At the r2SCAN+rVV10 level, a polar o-phase (Pca21) Hf0.5Zr0.5O2 (101) film with 16 layers of metal ions and vacuum on both sides (polar c axis, layer-by-layer Hf/Zr ordering, no adsorbates) (remark: not checked against measurements; it may have no barrier to the lower form; only metastable) shows a mean Bader charge of the cations in cation layer 13 from the face the polarization points toward of 2.67 e, a mean Bader charge of the cations in cation layer 14 from the face the polarization points toward of 2.68 e, a mean Bader charge of the cations in cation layer 15 from the face the polarization points toward of 2.66 e and a mean Bader charge of the cations in cation layer 16 from the face the polarization points toward of 2.59 e.